Task: estimate the r²SCAN+U result for MnZn2SrF8 (I-4, No. 82).
Answer: hull distance 44 meV per atom and crystallographic density Dx 4.57 g cm⁻³